Simulation summary

We ran DFT (r2SCAN) on I diffusing interstitially in Ir (Fm-3m) (I kicks out Ir and occupies its site, highest TS for 3D diffusion, CN(I) = 4 Ir, matrix Ir off-site) and found that its nearest I–Ir separation is 2.24 Å, its I–vacancy distance (vacancy on the nearest ideal Ir site) is 1.33 Å and its I hop length is 1.29 Å.